Computed values

Compound; Symmetry; Case; Method; Remark; Formation energy [eV]
ScGaO3; R3c; neutral vacancy on the Sc sublattice, 40-atom cell, from the pure elements; GGA-PBE; doubtful: it includes the strain energy of another functional's geometry; 13.3
GaBP2; R3m; neutral Cu interstitial, under +1% of biaxial strain in the (0001) plane ({111} on the underlying cubic axes), 28-atom cell, from the pure elements; SevenNet-0 (machine-learned potential); -; 1.5
MoAl5; P6_322; neutral vacancy on the Al sublattice (site 2 of 3), 48-atom cell, Al-rich; r²SCAN; doubtful; 2.0
MgAg6Zn; P4/mmm; neutral vacancy on the Ag sublattice (next to 8 Ag and 4 Zn), 32-atom cell, from the pure elements; r²SCAN; -; 0.6
Rb2MoAgCl6; Fm-3m; neutral vacancy on the Rb sublattice, 30-atom cell, from the pure elements; MACE-MPA-0 (machine-learned potential); -; 3.1
Na6SbBi; P-6m2; neutral O interstitial, 24-atom cell, from the pure elements; GGA-PBEsol; -; -2.1
α-cristobalite SiO2; P4_12_12; neutral vacancy on the O sublattice, 24-atom cell, O-rich; GGA-PBEsol; doubtful; 5.2
Al4PAsSb2; P1; neutral vacancy on the Sb sublattice (site 2 of 2), 32-atom cell, from the pure elements; GGA-PBEsol; -; 2.3
MgHfOs2C4; P4mm; neutral vacancy on the C sublattice (site 2 of 4), 32-atom cell, from the pure elements; GGA-PBE; -; -0.4
RhPtCu6; P-6m2; neutral vacancy on the Cu sublattice (site 2 of 2), 24-atom cell, from the pure elements; GGA-PBEsol; -; 1.4
LaAs3O9; C222_1; neutral vacancy on the O sublattice (site 5 of 5), 26-atom cell, from the pure elements; SevenNet-l3i5+D3(BJ) (machine-learned potential); -; 1.2
chalcopyrite AgInSe2; -; neutral vacancy on the In sublattice, 32-atom cell, from the pure elements; PBE+D3(BJ); doubtful: it includes the strain energy of another functional's geometry; 3.4
W2MoGeSi5; I4mm; neutral vacancy on the Si sublattice (site 2 of 5), 36-atom cell, from the pure elements; PET-OMat-S (machine-learned potential); -; 1.6
Ge3Si3N8; C2; neutral vacancy on the Ge sublattice (site 2 of 2), 28-atom cell, from the pure elements; GGA-PBE; doubtful: it includes the strain energy of another functional's geometry; 7.9
In4CN3; Pm-3m; neutral N-on-C antisite defect, 32-atom cell, from the pure elements; GGA-PBEsol; -; -2.7
Sn3CGe2; P3m1; neutral Sn vacancy (next to 1 C), 24-atom cell, from the pure elements; r²SCAN; -; 2.5
Ti3Co3Ge2Si; P3; neutral vacancy on the Ge sublattice (next to 3 Co and 6 Ti), 27-atom cell, from the pure elements; r2SCAN+rVV10; -; 3.2
HfTiGa4; I-4m2; neutral vacancy on the Ga sublattice (next to 6 Ga, 4 Hf and 2 Ti), 24-atom cell, from the pure elements; GGA-PBE; -; 1.7
YAlO3; Imma; neutral Li interstitial, 40-atom cell, from the pure elements; SevenNet-0 (machine-learned potential); -; 2.8
LiAlSi; P4/nmm; neutral Li-on-Si antisite defect, 24-atom cell, from the pure elements; SevenNet-l3i5 (machine-learned potential); -; 0.3
MnBi2Se4; P-1; neutral Mn-on-Bi antisite defect (6-fold site), 28-atom cell, from the pure elements; SevenNet-0 (machine-learned potential); not the ground state; 0.2
W2Mo2SeTe7; Pm; neutral W vacancy (next to 1 Se, 5 Te and 2 W), 24-atom cell, from the pure elements; PET-OMAD-S (machine-learned potential); doubtful: it includes the strain energy of another functional's geometry; 1.4
wurtzite GaN; P63mc; neutral O interstitial, 36-atom cell, Ga-rich; GGA-PBEsol; -; 1.7
YAl3O6; R3; neutral vacancy on the Al sublattice (site 1 of 3), 40-atom cell, from the pure elements; DFT-LDA; -; 12.3